Computed values

According to HSE06, hexagonal Rh2Cr (P63/mmc, hexagonal) (under biaxial strain of +2% in the (11-20) plane) has a calculated energy gap of 0.00 eV.

At the r²SCAN level, hexagonal AlKSi (P-6m2, hexagonal) shows a cell volume per atom of 28.4 Å3/atom.

According to BEEF-vdW, 2H-NbS2 (under biaxial strain of +2.4% in the (0001) plane) has a lowest ω_opt(Γ) (< 0 if imaginary) of 20.03 cm-1.

According to HSE06+D3, O1-NiO2 has a calculated energy gap of 2.66 eV.

At the optPBE-vdW level, tetragonal Au2VNb (P4/mmm, tetragonal) (under biaxial strain of +0.75% in the (110) plane) shows an electronic DOS in a window of about ±0.2 eV centered on the Fermi energy of 1.201 states/eV per atom and a ⟨vF⟩ of 3.267 10⁵ m/s.

At the SG4 level, Nb3Ta2Mo2 (R-3m) shows a calculated energy gap of 0.00 eV.

According to PBEsol, monoclinic Pd2Ni3Co (P2/m, monoclinic) has a polycrystalline P-wave velocity of 5.598 km s⁻¹, an isotropic aggregate VS of 2.801 km s⁻¹ and a θD^el of 409.4 K.

According to r²SCAN, orthorhombic Ca5SSe4 (Immm, orthorhombic) has a ΔEf of -2.35 eV/atom.

At the r²SCAN+SOC level, cubic SnAlNb6 (Pm-3, cubic) shows a cell volume per atom of 18.0 Å3/atom.

According to AM05, Sr3InO (Pm-3m) has an electronic DOS in a window of about ±0.2 eV centered on the Fermi energy of 0.955 states/eV per atom, a Hill-averaged shear modulus GH of 16.35 GPa, a Hill-averaged Young's modulus of 43.24 GPa, an elastic tensor component C11 of 47.32 GPa, an elastic tensor component C12 of 37.18 GPa and an elastic tensor component C44 of 33.87 GPa.

According to PET-OMat-S (machine-learned potential), cubic PdCrHf2 (Fm-3m, cubic) has a polycrystalline P-wave velocity of 4.153 km s⁻¹, an isotropic aggregate VS of 1.949 km s⁻¹ and a θD^el of 253.1 K.

According to WC, ScAgGaSn (Pmmm) (remark: doubtful: it includes the strain energy of another functional's geometry) has a ΔEf of -0.44 eV/atom.

At the r²SCAN+rVV10 level, hexagonal ZnSnSe2 (P63mc, hexagonal) shows a reciprocal of the direction-averaged inverse hole effective mass of 0.392 m₀.

At the TM level, monoclinic Sn2ReZrS8 (C2/m, monoclinic) shows an electronic DOS in a window of about ±0.4 eV centered on the Fermi energy of 0.494 states/eV per atom.

According to HSE06, YPd2Sn (Fm-3m) (remark: doubtful: differences from other cells or methods may come from unequal k-meshes, smearings or other settings; without LO-TO splitting) has a top zone-centre optical mode of 171 cm-1.

At the TM level, W2NbAl (P42/mmc) (remark: doubtful) shows an electronic DOS in a window of about ±0.2 eV centered on the Fermi energy of 0.482 states/eV per atom.